4H-carborundum, ruthenium on the carbon site, 4H polytype, quasi-cubic (k) C site, neutral, averaged over directions by PBEsol (partly with r2SCAN force constants) + T-matrix and Boltzmann transport (remark: the same calculation in r2SCAN missed its lab check; from a small supercell, whose images affect the defect strongly) → kL (300 K, defect conc. 1e17 cm⁻³) 421 W/m-K, lattice thermal conductivity at 300 K for a defect concentration of 1 × 10¹⁸ cm⁻³ 405 W/m-K, phononic thermal conductivity at 300 K with 1 × 10¹⁹ defects per cubic centimetre 322 W/m-K, lattice contribution to the thermal conductivity at 300 K with 1 × 10²⁰ defects per cm³ 143 W/m-K